Hf0.5Zr0.5O2/SiO2 on Si(001), O atom (bonded to 3 Zr at 2.07 to 2.38 Å and 1 Hf at 2.15 Å; 2.4 Å from the defect's centre; 2.7 Å into the amorphous Hf0.5Zr0.5O2 from the SiO2/Hf0.5Zr0.5O2 interface nearest the channel's lower face) at an O vacancy (charge 0; 0.9 Å into the amorphous Hf0.5Zr0.5O2 from the SiO2/Hf0.5Zr0.5O2 interface nearest the channel's lower face) in a stack by HSE06 hybrid DFT (remark: one small model of the interface) -> IAO partial charge on O in the ground state -0.79 e